Calculated properties

AlMe2(OiPr) adsorbed on bare monoclinic HfO2(-111), molecularly adsorbed at 0.76 per nm²
functional: r²SCAN+rVV10
d_min(C_ads-Hf_surf): 2.83 Å
d_min(O_ads-Hf_surf): 2.18 Å
d_min(Al_ads-O_surf): 1.77 Å
maximum adsorption-induced Al–O bond length change: 0.156 Å
maximum adsorption-induced Al–C bond length change: 0.084 Å
maximum adsorption-induced C–O bond length change: 0.031 Å